First-principles data

At the HSE06 level, tetragonal thulium manganese germanide (TmMn2Ge2) in #139 shows a theoretical energy band gap of 0.00 eV.
According to HSE06, triclinic potassium gallium bromide (KGaBr6) in #1 has a theoretical energy band gap of 3.39 eV.
At the HISS level, monoclinic titanium zirconium tungsten carbide (TiZrW2C4) in #10 shows a mean atomic volume of 10.6 Å^3/atom.
At the TM level, rhombohedral Ge2 O6 Sn1 Zn1 in #146 shows a theoretical lowest direct band-gap energy E_dir of 2.601 eV.
According to PBEsol, Ti3NbCN3 in Amm2 has a mean atomic volume of 9.8 Å^3/atom.
According to optB88-vdW, orthorhombic W-Mo-Ir-Co compound WMoIr2Co4 in #38 (remark: doubtful: it includes the strain energy of another functional's geometry) has an E_f of -0.16 eV atom⁻¹.
According to rMS-RPBEl, orthorhombic Ge1 In2 P4 Sn1 in #42 has a DOS within ~0.2 eV of E_F of 0.101 states/eV per atom.
According to PBEsol, hexagonal Sr-Ni-Pd-Sn compound SrNiPdSn in #187 has an E_f of -0.51 eV atom⁻¹.